Simulation summary

crystal & symmetry & system & method & remark & result \\
\hline
AlAuTe$_2$ & R3m, rhombohedral & Pb atom occupying an Al lattice site, 1 in every 7 substituted & revPBE & - & density of states within about 0.4 eV of the Fermi level 0.162 states/eV per atom \\
Co$_6$Ge$_6$Ti & P6/mmm, hexagonal & - & DFT (LDA) & - & density of states within about 0.4 eV of the Fermi level 0.786 states/eV per atom \\
face-centered cubic Sc & - & - & optB88-vdW & doubtful: the k-mesh, or the interpolation on it, may be too coarse & density of states within about 0.4 eV of the Fermi level 1.780 states/eV per atom \\
CaCuP & P6$_3$/mmc, hexagonal & - & RPBE & doubtful & density of states within about 0.4 eV of the Fermi level 0.127 states/eV per atom \\
HfN$_6$Ti$_4$Zr & C2/m, monoclinic & - & DFT (r2SCAN) & - & density of states within about 0.4 eV of the Fermi level 0.370 states/eV per atom \\
LaYAl4 & F-43m & - & DFT-PBE & - & density of states within about 0.4 eV of the Fermi level 0.568 states/eV per atom \\
Fe6AlAsN2 & I-42m & neutral Al-on-Fe antisite (13-fold site), 40-atom cell & DFT-PBEsol & - & density of states within about 0.4 eV of the Fermi level 0.846 states/eV per atom; spin polarisation near the Fermi level -0.12 %; net spin moment of the cell 18.1 μB; largest spin moment on one atom 1.568 μB \\
omega-B$_2$W & - & P atom occupying a B lattice site (site 1 of 3), 1 in every 32 substituted & DFT-PBEsol & - & density of states within about 0.4 eV of the Fermi level 0.275 states/eV per atom \\